DFT results

At the HSE06 level, Mg2TeSe [R3m] shows a net spin moment of 0.0 μB/atom.